Computed values

- BiInWO6 (bismuth indium tungsten oxide) (space group Pna21, no. 33): DFT-HSE06 calculated least direct gap 3.79 eV
- NiV2O6 (nickel vanadium oxide) (space group P21/c, no. 14): r²SCAN, with HSE06's ε∞ highest vibration at Γ, with the longitudinal shift 912 cm⁻¹, static birefringence 3.11